Simulation summary

a-InGaZnO$_{4}$ at a low density of 5.24 g/cm³, O atom (bonded to 2 In, 1 Ga and 1 Zn; 2.59 Å from the defect) at an O vacancy holding two H (charge 0; as two H on metals; the missing O was bonded to 2 In and 2 Zn; nearest metals In at 1.9 Å, In at 2.2 Å, Zn at 2.3 Å, Zn at 2.3 Å and Ga at 3.4 Å)
functional: LAK on r2SCAN geometries
remark: such values missed their lab check; a learned potential made the glass
electric quadrupole coupling constant C_Q of the O-17 nucleus: 2.08 MHz